We ran DFT-r2SCAN on TiV$_2$Tc$_2$ (space group R-3m) and found that its calculated E$_g$ is 0.00 eV. We ran DFT-r2SCAN on Rh$_8$Sn$_{32}$H (space group P2) (without spin polarization) and found that its atomic volume is 22.8 Å3/atom.